First-principles data

Within rVV10, Pb substituting for Tl in HCuTlSeO5 in P21/m (1 in 4) (remark: not the ground state) is found to have a unit cell dimension a of 4.565 Å, a unit-cell parameter b of 6.076 Å, a lattice parameter c of 8.959 Å, a doped-site bond distance d_avg, averaged over the 8 nearest neighbours of 2.720 Å and a volume change per atom of -0.558 %.

Al₅Ni₂Lu in Immm was studied in PBEsol, where its unit cell dimension a equals 3.822 Å, its unit-cell parameter b equals 7.112 Å, its lattice parameter c equals 9.252 Å, its D_calc equals 5.643 g/cm3, its mean NN distance equals 2.430 Å and its average nearest-neighbor distance around Lu (CN = 20) equals 3.331 Å.

Within r2SCAN, Se_As in B₃As₂Sb in I4̄m2 (1 out of 10) is found to have a unit cell dimension a of 3.502 Å, a lattice parameter c of 14.86 Å, a doped-site bond distance d_avg, averaged over the 4 nearest neighbours of 2.166 Å and a volume change per atom of 0.335 %.

ordered AlP₀.₆₂₅Sb₀.₃₇₅ in Amm2 was studied in r2SCAN, where its unit cell dimension a equals 4.056 Å, its unit-cell parameter b equals 8.123 Å and its lattice parameter c equals 22.88 Å.

As substituting for O in ZnAlNO in Pmc21 (1 in 8) was studied in r2SCAN, where its unit cell dimension a equals 3.156 Å, its unit-cell parameter b equals 5.635 Å, its lattice parameter c equals 5.213 Å, its doped-site bond distance d_avg, averaged over the 2 nearest neighbours equals 2.313 Å and its volume change per atom equals 5.079 %.

Within r²SCAN+D3(BJ), La_W in 2H-WS₂ in P6₃/mmc (1 out of 8) is found to have a unit cell dimension a of 3.282 Å, a lattice parameter c of 12.32 Å, a doped-site bond distance d_avg, averaged over the 6 nearest neighbours of 2.673 Å and a volume change per atom of 6.614 %.

Zr substituting for Sr in cubic SrTiO3 in Pm-3m (1 in 8) was studied in r2SCAN (remark: doubtful: the cell's symmetry or starting geometry may have kept it from a lower structure), where its unit cell dimension a equals 3.895 Å, its doped-site bond distance d_avg, averaged over the 12 nearest neighbours equals 2.634 Å and its volume change per atom equals -0.883 %.

CrTa₃ in Fm3̄m was studied in r2SCAN, where its unit cell dimension a equals 6.401 Å, its D_calc equals 15.06 g/cm3, its mean NN distance equals 2.772 Å and its average nearest-neighbor distance around Ta (CN = 8) equals 2.772 Å.

Within r2SCAN, Hg_Al (site 4 of 4) in Al₂InPAs₂ in P3m1 (1 out of 16) is found to have a unit cell dimension a of 4.051 Å, a lattice parameter c of 20.23 Å, a doped-site bond distance d_avg, averaged over the 4 nearest neighbours of 2.566 Å and a volume change per atom of 0.676 %.

Within r2SCAN, Rh_Si in CsCl-type RuSi in Pm3̄m (1 out of 16) is found to have a unit cell dimension a of 2.921 Å, a doped-site bond distance d_avg, averaged over the 8 nearest neighbours of 2.584 Å and a volume change per atom of 0.770 %.

Ti_Zr in Al₅Ni₂Zr in I4/mmm (1 out of 5) was studied in r2SCAN, where its unit cell dimension a equals 3.981 Å, its lattice parameter c equals 14.45 Å, its doped-site bond distance d_avg, averaged over the 12 nearest neighbours equals 2.854 Å and its volume change per atom equals -1.074 %.

Within HSE06+D3, Sn substituting for Si (site 2 of 2) in SiSe2 in P21/c (1 in 8) is found to have a unit cell dimension a of 6.577 Å, a unit-cell parameter b of 17.21 Å, a lattice parameter c of 6.341 Å, a doped-site bond distance d_avg, averaged over the 4 nearest neighbours of 2.532 Å and a volume change per atom of 2.934 %.